the CoSi2(110) surface reaction SiH3N(C(CH3)(NCH(CH3)2))(CH(CH3)2) → iPr-amd + SiH3 (Co/Si termination, all species adsorbed) (iPr-amd: N,N'-diisopropylacetamidinate) was studied in optB88-vdW//rev-vdW-DF2 (remark: the same calculation in rev-vdW-DF2 missed its lab check; the path may rise further; it probably has a faster way to split; only an estimate, as no saddle converged), where its apparent activation barrier, referenced to the gas-phase reactant equals -0.86 eV.
Ni migration by the interstitial mechanism in Cu2O [Pn-3m] (path: the lowest for long-range travel, charge +1) was studied in DFT-PBEsol (remark: a rival form or path lies close; the supercell may bias an open shell's anisotropy; not checked against measurements), where its lowest slope of migration energy vs. tensile biaxial strain in the (001) plane among hop orientations equals -13 meV/%, its rate of change of the diffusion barrier with equibiaxial tensile strain in the (001) plane, highest value over orientations equals 29 meV/%, its smallest signed change in migration barrier per unit tensile strain over all orientations, uniaxial stress along [110] equals -31 meV/% and its maximum strain derivative of the migration barrier over orientations, uniaxial stress along [110] (tensile strain positive) equals 27 meV/%.
Within r2SCAN+rVV10, the reaction CH3* + H* → CH4(g) (recombinative desorption) at two bonded surface atoms (In-CH3 and N-H) on otherwise adsorbate-free InN(10-10) surface (1.61 nm² surface cell) is found to have a zero-point correction to the activation barrier of -0.15 eV and a difference in zero-point energy between the separated products and the reactant state (products minus reactant) of -0.06 eV.
the metathesis reaction WBr5 + BCl3 → WBr4Cl + BBrCl2 in the gas phase was studied in transition-state theory with Eckart tunneling on PBE0-D3(BJ)//ωB97X-D3(BJ) (remark: not checked against measurements; strong spin-orbit coupling is left out), where its log10 k_HPL at 100 °C (k in cm³/molecule/s) equals -17.7, its log10 k_HPL at 200 °C (k in cm³/molecule/s) equals -17.3, its log10 k_HPL at 300 °C (k in cm³/molecule/s) equals -16.9 and its log10 k_HPL at 400 °C (k in cm³/molecule/s) equals -16.7.
The band of the antisymmetric deformation of CH3 bonded to Si (6 modes per cell) at the reacting site before the step O-SiMe3* + ZnEt2 → O-ZnEt* + SiMe3Et (earlier: SiMe3(NMe2) binds at O-H and loses NMe2 as HNMe2) on hydroxylated α-cristobalite SiO2(101) (single silanols, 4.9 OH/nm²) (cell area 1.6 nm²) was studied in DFT-PBEsol (remark: not checked against measurements; rough, from few k-points), where its I_IR per cell (in-plane, x + y) equals 6.4 km/mol.
the reaction Zr(CH3O)(MeCp)* → Zr(CH3O)* + (MeCp)* on Si-terminated ZrSi2(021) (axes c < a < b) was studied in harmonic transition-state theory on r2SCAN+rVV10//rev-vdW-DF2 (remark: the same calculation in rev-vdW-DF2 missed its lab check on barriers; close to its periodic image, so may depend on the cell's size; the barrier may be too low, as DFT didn't follow the whole path; a much lower path may exist), where its log10(k_f/s⁻¹) at 200 °C equals -7.7, its log10(k_f/s⁻¹) at 300 °C equals -3.9, its log10(k_f/s⁻¹) at 400 °C equals -1.2 and its base-10 logarithm of the per-site reverse rate constant in s⁻¹ at 300 °C and unit coverages equals 4.4.
Within rev-vdW-DF2, an ordered monolayer of the carboxylic acid C3H6O2 (R-COOH → RCOO* + ½ H2, R = ethyl) on clean Al(111) single-crystal surface (packing density 4.15 molecules/nm², 2 per supercell) (remark: this kind of calculation missed its lab check) is found to have a SAM thickness (uncoated surface's top atom to molecules' top atom, H atoms excluded) of 4.4 Å.
Within rev-vdW-DF2, Si3H8* → SiH3SiH2SiH2* + H* on Co/Si-terminated CoSi(100) with 4.3 preadsorbed PF3 per nm² (surface cell area 1.17 nm²) (remark: this method missed its lab check on clean surfaces' barriers; an adsorbed state may be short-lived) is found to have a reverse activation barrier from the separately adsorbed products of 0.11 eV.
Within DFT-r2SCAN, gallium(III) phosphide (GaP) [F-43m] (under (111)[-1-12] shear, all other stress components relaxed) is found to have a length of the most stretched Ga–P bond at 0% shear strain of 2.361 Å, a length of the most stretched Ga–P bond at 1.4% shear strain of 2.361 Å, a length of the most stretched Ga–P bond at 3.5% shear strain of 2.362 Å, a length of the most stretched Ga–P bond at 7% shear strain of 2.367 Å, a length of the most stretched Ga–P bond at 10.5% shear strain of 2.375 Å and a length of the most stretched Ga–P bond at 14% shear strain of 2.386 Å.
Within TASK, gallium substituting for hafnium near the interface of amorphous HfO2 on amorphous InGaZn4O7 (at a depth of 0.4 Å in amorphous HfO2 from interface 2, 7-fold coordinated by O) (remark: one site in one model; involves a charge at which the stack's own anions bond to each other; the same calculation in HSE06 missed its lab check) is found to have a (+1/-1) charge transition level above the VBM of amorphous InGaZn4O7 of 0.50 eV.
Within DD-PBE0 on HSE06 geometries, the point defect Co_Si in 3C-silicon carbide (3C polytype, charge 0, spin 1/2, about Cs symmetry, nucleus: Si with 4 C at 1.87 to 1.89 Å, 3.13 Å from the atom with the most spin, mean of 2 alike) (remark: the isotropic part lacks core polarization) is found to have a ²⁹Si isotropic hyperfine coupling constant of -21.1 MHz and an axial spin-dipolar term b of the ²⁹Si A-tensor (A∥ = a_iso + 2b) of -1.67 MHz.
The recoil ejection of HfF from the surface of hydroxylated monoclinic HfO2(-111) surface carrying 2.3 terminal and 2.3 bridging OH per nm², modified by F substitution of OH at 3.1 per nm² (whole HfF group kicked away from the surface along its normal, ligands shared with neighbours included, 6 Hf-O and 1 F-Hf surface bonds, Hf 2.66 Å below the topmost atom, 1.31 nm² slab cell at 0 K) was studied in r2SCAN molecular dynamics (remark: not checked against measurements; it probably comes clear as an ion, and the cost of making it neutral is counted; may be off, as the trajectory didn't conserve energy well; it passes close to another atom; the threshold for a recoil of one of its atoms alone could be quite different), where its minimum recoil energy for the Hf to leave as HfFO2 equals 21.4 eV.
Within RPBE//r2SCAN+rVV10, the etch step (*Ge)(*GeH)GeBr2 → the surface without it + GeBr2(g) (GeBr2 leaving; once the site has reacted with 1 HBr) on slab of Ge(110) whose top-layer atoms are each capped with one H (1.36 nm² surface cell) (remark: r2SCAN+rVV10 missed its lab check on desorption) is found to have a reaction energy E_rxn with the separated products as the final state of -0.90 eV and a desorption energy E_des of the volatile product of -0.13 eV.
Within DFT-r2SCAN, interstitial O near the interface of amorphous Al2O3 on amorphous InGaZn4O7 (0.1 Å into the amorphous Al2O3 from interface 1, bonded to 2 O at charge +2, bonded to 2 Al + 3 Zn at charge -2) (remark: one site in one model; a metastable level in HSE06; the glass itself may hold the carrier; includes a wider rearrangement of the stack; the defect moves or rebonds away from this site; not converged with the cell's size; the same calculation in HSE06 missed its lab check) is found to have a (-1/-2) charge transition level above the VBM of amorphous InGaZn4O7 of 0.69 eV.
Within ωB97M-V/SMD//B3LYP-D4, the second transition state in the aqueous cleavage of the Si-N bond of Si(NH2)2(OH)-NH2 (a cluster model of silicon nitride) by HF2⁻ with NH4⁺ (3 further explicit waters, etchant at 1 mol/L, its parts already together, associative path; at this point: Si-N breaks) is found to have a Si(central)–N(leaving) Wiberg index of 0.08, an IAO atomic charge at the Si centre of 1.88 e and a q_IAO(leaving N) of -0.86 e.
Within LAK on r2SCAN geometries, an O atom (bonded to 5 In; to 3 In without the defect; 2.55 Å from the defect) at an O vacancy with one H 2.4 Å away (charge -1; as H on metal; the missing O was bonded to 1 In and 2 Zn; the metals nearest to the vacant site are Zn at 1.5 Å, Zn at 1.6 Å, In at 2.4 Å, Zn at 2.8 Å and Zn at 2.9 Å) in amorphous oxide with a metal composition of In:Ga:Zn = 5:1:6 (remark: such values missed their lab check; a learned potential made the glass; it may ionize in a larger cell; metals trap two of the electrons, and in HSE06 such forms are almost never as stable as charge +1) is found to have a nuclear quadrupole coupling constant C_Q of ¹⁷O of 1.45 MHz.
Within rev-vdW-DF2, CHCCHCHCHO adsorbed on Pt(111) is found to have a nearest surface Pt distance from adsorbate C of 1.98 Å, a nearest surface Pt distance from adsorbate O of 2.16 Å, a maximum C-C bond length within the adsorbate of 1.50 Å and an intra-adsorbate C–O bond length of 1.28 Å.
Within LAK on r2SCAN geometries, a metal with a share of the trapped electrons at an O vacancy (charge 0) in amorphous oxide with a metal composition of In:Ga:Zn = 10:1:1 (remark: such values missed their lab check, which had only other elements; a learned potential made the glass; some sites may ionize in a larger cell; some sites include a lasting rearrangement of the glass) is found to have a mean magnitude of the ¹¹⁵In quadrupolar coupling constant C_Q over 42 sites where that atom is In of 201 MHz, a minimum magnitude of the ¹¹⁵In quadrupolar coupling constant C_Q over 42 In sites of 60 MHz, a largest ¹¹⁵In NMR quadrupolar coupling magnitude C_Q among 42 sites where the atom in question is indium of 362 MHz, a SD (1σ) of abs(C_Q) for ¹¹⁵In over 42 In sites of 79 MHz, a ¹¹⁵In C_Q magnitude (mean of the 7 sites with 3 O neighbors) of 282 MHz and a ¹¹⁵In C_Q magnitude (mean of the 24 sites with 4 O neighbors) of 191 MHz.
The Ag_Zn–Li_i center in zinc(II) oxide (ZnO) (charge 0, Cs symmetry, local vibrational mode: the 4th highest of 6, in a phonon gap) was studied in DFT-r2SCAN, where its angle between the c axis and the displacement of the defect Li atom equals 1 degrees.
A Zn atom (bonded to 4 O; 2.57 Å from the defect) at an O vacancy (charge +2; the missing O was bonded to 1 Ga and 3 Zn; nearest metals Ga at 2.0 Å, Zn at 2.1 Å, Zn at 2.6 Å, Zn at 2.7 Å and Ga at 3.2 Å) in amorphous Ga-Zn oxide (Ga:Zn = 1:5) was studied in LAK on r2SCAN geometries (remark: such values missed their lab check; a learned potential made the glass), where its ⁶⁷Zn quadrupole coupling constant (C_Q) equals 28.4 MHz.
Ca on Ga's site next to interstitial Be in wurtzite GaN [P63mc] (charge +1, C1 but nearly Cs symmetry, further mode above the host's phonon bands: the 2nd highest of 2, largest on an N with 3 Ga and 1 Ca as neighbours) was studied in DFT-r2SCAN (remark: further local modes may be missing), where its wave number within the harmonic approximation equals 758 cm^-1.
a Zn adatom on Ru(0001) was studied in transition-state theory on r2SCAN+rVV10 (remark: this method missed its lab check on barriers; the program warned about an electronic state), where its adatom hop rate per path along the easy diffusion direction at 25 °C equals 3.8e+10 s⁻¹ and its adatom hop rate per path along the easy diffusion direction at 100 °C equals 8.3e+10 s⁻¹.
The reaction GaCl3(g) → GaCl2* + Cl* (dissociative adsorption; GaCl2 goes to the As atom and Cl to the In atom) at two bonded surface atoms (bare In and bare As) on clean InAs(110) surface (1.57 nm² surface cell) was studied in rev-vdW-DF2//r2SCAN+rVV10 (remark: not checked against measurements), where its adsorption energy prior to reaction, negative for binding equals -2.03 eV and its E_rxn (product vs. separated reactants) equals -1.58 eV.
Within LAK on r2SCAN geometries, an O atom (bonded to 1 In and 2 Zn; 3.66 Å from the defect) at interstitial H (charge +1; as a hydroxyl; nearest metals Zn at 2.3 Å, Zn at 2.5 Å, Zn at 2.5 Å, Zn at 2.6 Å and Ga at 2.8 Å) in amorphous In-Ga-Zn oxide (In:Ga:Zn = 2:1:3) (remark: such values missed their lab check; a learned potential made the glass) is found to have a nuclear quadrupole coupling constant C_Q of ¹⁷O of 5.05 MHz.